Formula & System & Method & Lowest zone-center optical phonon frequency (negative if imaginary) [cm^-1] \\
\hline
YI$_{3}$ & 2D slab & PET-MAD-S 1.6 (machine-learned potential) & 31.11 \\